Calculated properties

## MgZn2S3 in Imm2
r2SCAN+D3(BJ)-ATM results
mean atomic volume: 20.3 Å^3/atom

## GePb5C2 in Pmm2
PET-MAD-S 1.6 (machine-learned potential) results
mean atomic volume: 26.5 Å^3/atom

## Ba4SbI4Cl in Immm
HSE06 hybrid DFT results
mean atomic volume: 46.5 Å^3/atom

## Ag2SnGeBr6 in R3, -1.5% [0001] uniaxial strain
HSE06 hybrid DFT results
mean atomic volume: 33.4 Å^3/atom